* titanium digermanide [No. 139]: r²SCAN+rVV10 DOS near EF (about ±0.2 eV) 0.851 states/eV per atom, ⟨vF⟩ 4.627 10⁵ m/s
* Ga3Ge [No. 194]: DFT (PBEsol) DOS near EF (about ±0.2 eV) 0.474 states/eV per atom
* IrAuRuAl [No. 47], at 9 GPa: rSCAN DOS near EF (about ±0.2 eV) 0.711 states/eV per atom, ⟨vF⟩ 4.413 10⁵ m/s
* SnSbF [P-6m2]: optB88-vdW DOS near EF (about ±0.2 eV) 0.577 states/eV per atom
* hcp molybdenum: DFT (PBE) DOS near EF (about ±0.2 eV) 1.320 states/eV per atom, ⟨vF⟩ 5.089 10⁵ m/s
* FeNiB2 [No. 26]: WC (remark: doubtful: the average over energy may be far from the value at the Fermi level itself, and can even change the other way) DOS near EF (about ±0.2 eV) 0.319 states/eV per atom
* W [Im-3m], -1.5% biaxial strain in the (001) plane: DFT (r2SCAN) DOS near EF (about ±0.2 eV) 0.400 states/eV per atom, ⟨vF⟩ 8.910 10⁵ m/s, strain energy 13.39 meV/atom, ⟨σ∥⟩ (tension positive) -9.660 GPa
* beta′-MgAg, +3% biaxial strain in the (001) plane: DFT (PBE) DOS near EF (about ±0.2 eV) 0.293 states/eV per atom, ⟨vF⟩ 12.48 10⁵ m/s, strain energy 7.161 meV/atom, ⟨σ∥⟩ (tension positive) 2.454 GPa